crystal  case  functional  remark  average effective coordination number (ECN) of calcium atoms  average bond length around calcium [Å]  average Bader charge of Ca [e]  avg. bond-vector change (far from dopants) [Å]
(0001) slab in vacuum with 7 cation layers cleaved from bulk wurtzite ZnO (space group P6_3mc)  2×2 cell, with 2 × (OH⁻ added on the positive face and H⁺ added on the negative face), doped with 1 Ca for Zn per 36 Å² cell, dopants in the outermost cation layer at the polarization's negative face  r2SCAN+rVV10  not checked against measurements  3.9  2.170  1.55  0.00